Calculated properties

O₂ on a clean Au monolayer on Nb(110) under +8% strain
functional: the mean of r²SCAN and BEEF-vdW
remark: a saddle wasn't confirmed
O2 dissociation barrier: 0.61 eV
O2 dissociative adsorption energy: -3.35 eV
work function before O2 arrives: 4.45 eV

O migration path Ge(on Si0)-Si2+-BH(on O) (SiO₂/Si(001) interface, model A, entry #20, Si-Si = 2.36 Å, Si-O-Si = 139 deg)
functional: HSE06
energy change in the hop: -1.51 eV
migration barrier: 1.44 eV

C atom jumping along Si(0)–Si(III)–O in Si(110)/SiO₂ interface model A (entry 8, Si–Si = 2.34 Å, Si–O–Si = 134°) at strain ε = +4.0%
functional: r²SCAN (VASP, relaxed)
formation energy relative to the atom in crystalline Si: 0.986 eV
energy change in the hop: 2.67 eV

the insertion of Al(CH3) into H3C-SiH3
functional: HSE06 (PySCF)
insertion barrier: 116.60 kJ/mol
reaction energy: -118.50 kJ/mol
singlet-triplet gap of the attacker: 180.08 kJ/mol

a-Mo₀.₃₃Si₀.₆₇/Si (contact sample 3, dopant: In_Si, plane 3, site 1, NN: 4 Si)
functional: r²SCAN (VASP, relaxed, spin orbit: False)
segregation energy from the bulk: -0.23 eV
shift of the electron barrier: -0.058 eV
volume added by the dopant: 2.73 Å³

insertion reaction of AlF with the H₃Ge–OH σ bond
functional: OrbMol (a learned potential, on PBE0 structures)
binding energy of the complex: 48.71 kJ/mol
insertion barrier: 10.00 kJ/mol
reaction energy: -184.97 kJ/mol

B hopping along Si²⁺-N(for O)-Si⁴⁺ at a Si(001)/SiO2 interface, model A (across 21: Si-O-Si 148°) at +5.0% strain
functional: PET-MAD (a learned potential)
energy change in the hop: 0.523 eV
migration barrier: 2.15 eV

Σ9(114) grain boundary in Mo with C at interstitial site 1
functional: PET-MAD (a learned potential)
segregation energy per defect: -2.32 eV
boundary energy: 0.0875 J/m²
excess volume: 0.363 Å